Ir(CH2CHCH2)2 on Ir(211) was studied in rev-vdW-DF2, where its minimum Ir-Ir bond length between adsorbate and surface equals 2.63 Å, its shortest C–Ir bond length between adsorbate and surface equals 2.09 Å, its longest C–C bond in the adsorbed species equals 1.49 Å and its largest Ir-C bond length inside the adsorbate equals 2.20 Å.

Ir(CH3C(O)CHC(CH2)O)(acac)2 adsorbed on Si-terminated IrSi(011) (axes b < a < c) (acac: acetylacetonate) was studied in rev-vdW-DF2, where its minimum Ir-Ir bond length between adsorbate and surface equals 2.75 Å, its shortest C–Si bond length between adsorbate and surface equals 1.96 Å, its shortest O–Si bond length between adsorbate and surface equals 1.68 Å, its shortest C–Ir bond length between adsorbate and surface equals 2.26 Å, its longest C–C bond in the adsorbed species equals 1.53 Å and its largest Ir-O bond length inside the adsorbate equals 2.13 Å.